added Na atom in a-MoN, largest-void insertion with ionic relaxation, mean of the per-site values / r2SCAN (remark: a learned potential made the glass) / Bader charge of Na (at rest) 0.83 e / Bader volume of Na (at rest) 6.8 Å³ / magnetic moment of Na (at rest) 0 μB / distance from Na to its nearest atom (at rest) 2.21 Å
Cu2O (Pn-3m), Na on Cu's site next to Na on Cu's site, charge 0, atom: Na with 4 O at 2.19 to 2.44 Å, part of the defect / r2SCAN / Bader charge of Na (ground state) 0.85 e